{"compound": "tetragonal Cr3O10W2", "space_group": "#102", "method": "r2SCAN+U", "largest altermagnetic splitting between spin-up and spin-down bands [eV]": 0.34, "average AM spin splitting [eV]": 0.071, "E(lowest non-altermagnetic order) − E(lowest altermagnetic order) [meV per magnetic atom]": 4.3}
{"compound": "tetragonal GeIn2Te(112) surface", "space_group": "#122", "method": "r2SCAN+rVV10", "remark": "may be polar", "surface energy σ [J m-2]": 0.7}
{"compound": "tetragonal AsISeTeZn4", "space_group": "#82", "method": "SCAN", "net magnetic moment μ [μ_B/atom]": 0.0}
{"compound": "monoclinic AsO5Sb", "space_group": "#15", "method": "r²SCAN", "net magnetic moment μ [μ_B/atom]": 0.0}
{"compound": "monoclinic AlInO3", "space_group": "#12", "method": "r²SCAN", "net magnetic moment μ [μ_B/atom]": 0.0}
{"compound": "monoclinic Nd2O6VZr(001) surface", "space_group": "#14", "method": "r²SCAN", "surface energy σ [J m-2]": 1.4}
{"compound": "monoclinic N5TaY2Zn2", "space_group": "#8", "method": "r²SCAN", "density ρ [g/cm³]": 7.09, "decomposition energy (negative if stable) [meV atom⁻¹]": 62, "crystal binding energy relative to isolated atoms [eV/atom]": 5.44}
{"compound": "trigonal Mo3N5SiSn", "space_group": "#162", "method": "r2SCAN+rVV10", "V/N [Å³ per atom]": 12}
{"compound": "triclinic GeS7Sb2", "space_group": "#2", "method": "r2SCAN+rVV10", "formation energy [eV/atom]": -0.2}
{"compound": "tetragonal Co6Ir", "space_group": "#139", "method": "r²SCAN", "largest atomic magnetic moment [μB]": 2.10, "saturation magnetization [T]": 1.75, "absolute value of the spin polarization at EF [%]": 59, "magnetic energy difference ΔE = E_other − EFM (lowest-energy other order) [meV per magnetic atom]": 52}
{"compound": "monoclinic MgNiPtS4Zn", "space_group": "#6", "method": "r2SCAN+rVV10", "formation energy [eV/atom]": -0.9}
{"compound": "BaMn4O12", "space_group": "Im-3m", "system": "double counting: fixed, bands: pbesol, kelvin: 600", "method": "PBEsol+DMFT at 600 K with a fixed double counting, paramagnetic", "band gap of the paramagnetic state from DMFT [eV]": 0.0, "m*/m_band (DMFT)": 1.72, "γ per formula unit (DMFT) [mJ/(mol K²)]": 54.0, "maximum single-axis long-lived local moment of the paramagnetic phase from DMFT [μB]": 0.90, "maximum instantaneous local moment along a single axis (DMFT) [μB]": 2.12}